crystal & symmetry & theory & result \\
\hline
Sn7Au2Ni4 & C2/m & r²SCAN & resistivity times mean free path along worst axis 33.3 ×10⁻¹⁶ Ω m² \\
AuCu2Pt & Cmmm & r²SCAN & resistivity times mean free path along worst axis 11.7 ×10⁻¹⁶ Ω m² \\
Ag5SeF2 & Cm & r²SCAN & resistivity times mean free path along worst axis 66.5 ×10⁻¹⁶ Ω m² \\
Sn3CoLa & Cmmm & r²SCAN & resistivity times mean free path along worst axis 65.5 ×10⁻¹⁶ Ω m²; spin polarisation of current 31 % \\